Calculated properties

When substitutional F at the O site in amorphous InGaZnO4 quenched at 3 K/ps (charge +1, as a fluoride ion, with F bonded to Zn at 1.95 Å, Zn at 2.21 Å, In at 2.24 Å) is calculated with r²SCAN (remark: a learned potential made the glass), the highest harmonic wavenumber of the defect's atoms, with the host held is 377 cm-1 and the Bader charge of that F is -0.78 e. We ran r²SCAN on fluorine incorporated in place of oxygen in an amorphous oxide of In, Ga and Zn in the atomic ratio 2:1:3 (charge +1, as a fluoride ion, with F bonded to Zn at 2.04 Å, Zn at 2.12 Å, In at 2.18 Å) (remark: a learned potential made the glass) and found that its highest harmonic wavenumber of the defect's atoms, with the host held is 370 cm-1 and its Bader charge of that F is -0.80 e. We ran r²SCAN on fluorine substituting for oxygen in amorphous indium zinc oxide with In:Zn = 1:5 (fluoride-type F with three Zn nearest neighbors (2.00, 2.05, 2.06 Å), defect in the +1 state) (remark: a learned potential made the glass) and found that its highest harmonic wavenumber of the defect's atoms, with the host held is 404 cm-1 and its Bader charge of that F is -0.79 e. We ran r²SCAN on one added water molecule (whole or as two hydroxyls) in amorphous In-Ga oxide (In:Ga = 1:1) (charge 0, as two hydroxyls, with O bonded to Ga at 1.86 Å, In at 2.05 Å, and O bonded to In at 2.12 Å, In at 2.17 Å) (remark: a learned potential made the glass) and found that its highest harmonic wavenumber of the defect's atoms, with the host held is 3669 cm-1 and its mean Bader charge of that O is -1.29 e. When nitrogen substituting for oxygen in amorphous gallium zinc oxide with Ga:Zn = 1:5 (charge state -1, nitride ion, bond lengths N–Ga 1.88 Å and N–Zn 1.92, 1.96 and 1.97 Å) is calculated with r²SCAN (remark: a learned potential made the glass), the highest harmonic wavenumber of the defect's atoms, with the host held is 741 cm-1 and the Bader charge of that N is -1.56 e. We ran r²SCAN on fluorine incorporated in place of oxygen in an amorphous oxide of In, Ga and Zn in the atomic ratio 2:3:1 (defect charge +1, fluoride anion with Ga–F and In–F bonds of 1.92 and 2.13 Å, respectively) (remark: a learned potential made the glass) and found that its highest harmonic wavenumber of the defect's atoms, with the host held is 463 cm-1 and its Bader charge of that F is -0.79 e. When interstitial F in amorphous In-Zn oxide (In:Zn = 1:3) (charge -1, as a fluoride ion, with F bonded to Zn at 2.03 Å, Zn at 2.09 Å, Zn at 2.26 Å) is calculated with r²SCAN (remark: a learned potential made the glass), the highest harmonic wavenumber of the defect's atoms, with the host held is 354 cm-1 and the Bader charge of that F is -0.81 e. When chlorine substituting for oxygen in amorphous indium gallium oxide with In:Ga = 3:1 (charge +1, as a chloride ion, with Cl bonded to Ga at 2.33 Å, Ga at 2.67 Å, In at 2.80 Å, In at 2.91 Å) is calculated with r²SCAN (remark: a learned potential made the glass), the highest harmonic wavenumber of the defect's atoms, with the host held is 279 cm-1 and the Bader charge of that Cl is -0.67 e. When chlorine incorporated in place of oxygen in an amorphous oxide of In, Ga and Zn in the atomic ratio 1:3:6 (charge +1, as a chloride ion, with Cl bonded to Zn at 2.32 Å, Ga at 2.34 Å, Zn at 2.35 Å, Zn at 2.61 Å) is calculated with r²SCAN (remark: a learned potential made the glass), the highest harmonic wavenumber of the defect's atoms, with the host held is 293 cm-1 and the Bader charge of that Cl is -0.63 e. We ran r²SCAN on one added water molecule (whole or as two hydroxyls) in amorphous In-Zn oxide (In:Zn = 1:1) (charge 0, as two hydroxyls, with O bonded to Zn at 1.95 Å, Zn at 2.12 Å, In at 2.15 Å, and O bonded to Zn at 2.01 Å, Zn at 2.14 Å, Zn at 2.23 Å) (remark: a learned potential made the glass) and found that its highest harmonic wavenumber of the defect's atoms, with the host held is 3580 cm-1 and its mean Bader charge of that O is -1.28 e. We ran r²SCAN on fluorine substituting for oxygen in amorphous indium gallium oxide with In:Ga = 1:2 (charge: +1, species: fluoride, F neighbors: Ga 1.86 Å, Ga 2.00 Å) (remark: a learned potential made the glass) and found that its highest harmonic wavenumber of the defect's atoms, with the host held is 496 cm-1 and its Bader charge of that F is -0.79 e. When fluorine substituting for oxygen in amorphous indium gallium oxide with In:Ga = 2:1 (charge -1, as a fluoride ion, with two electrons trapped near it, with F bonded to Ga at 2.00 Å, In at 2.18 Å, In at 2.22 Å) is calculated with r²SCAN (remark: a learned potential made the glass; in a larger cell the conduction band may take its electrons), the highest harmonic wavenumber of the defect's atoms, with the host held is 355 cm-1 and the Bader charge of that F is -0.80 e. We ran r²SCAN on fluorine substituting for oxygen in amorphous indium zinc oxide with In:Zn = 5:1 (q = +1, fluoride, d(F–Zn) = 1.97 Å, d(F–In) = 2.21 Å, 2.53 Å) (remark: a learned potential made the glass) and found that its highest harmonic wavenumber of the defect's atoms, with the host held is 388 cm-1 and its Bader charge of that F is -0.80 e. When fluorine incorporated in place of oxygen in an amorphous oxide of In, Ga and Zn in the atomic ratio 1:3:2 (charge -1, as a fluoride ion, with two electrons trapped near it, with F bonded to Zn at 2.00 Å, Ga at 2.05 Å) is calculated with r²SCAN (remark: a learned potential made the glass; the ion has left its site, so it's more like an interstitial near a neutral vacancy), the highest harmonic wavenumber of the defect's atoms, with the host held is 389 cm-1 and the Bader charge of that F is -0.81 e. When fluorine substituting for oxygen in amorphous indium zinc oxide with In:Zn = 2:1 (fluoride-type F with three In nearest neighbors (2.26, 2.33, 2.34 Å), defect in the +1 state) is calculated with r²SCAN (remark: a learned potential made the glass), the highest harmonic wavenumber of the defect's atoms, with the host held is 289 cm-1 and the Bader charge of that F is -0.81 e. When fluorine incorporated in place of oxygen in an amorphous oxide of In, Ga and Zn in the atomic ratio 1:1:2 (charge -1, as a fluoride ion, with two electrons trapped near it, with F bonded to Zn at 1.96 Å, Zn at 2.08 Å, Zn at 2.27 Å) is calculated with r²SCAN (remark: a learned potential made the glass; in a larger cell the conduction band may take its electrons), the highest harmonic wavenumber of the defect's atoms, with the host held is 390 cm-1 and the Bader charge of that F is -0.80 e. We ran r²SCAN on nitrogen incorporated in place of oxygen in an amorphous oxide of In, Ga and Zn in the atomic ratio 2:1:1 (charge -1, as a nitride ion, with N bonded to Ga at 1.90 Å, Zn at 2.09 Å, In at 2.12 Å, In at 2.20 Å) (remark: a learned potential made the glass) and found that its highest harmonic wavenumber of the defect's atoms, with the host held is 686 cm-1 and its Bader charge of that N is -1.53 e. We ran r²SCAN on fluorine interstitial defect in amorphous In-Ga-Zn oxide of metal composition In:Ga:Zn = 1:2:1 (charge -1, as a fluoride ion, with F bonded to Ga at 1.81 Å) (remark: a learned potential made the glass) and found that its highest harmonic wavenumber of the defect's atoms, with the host held is 508 cm-1 and its Bader charge of that F is -0.77 e.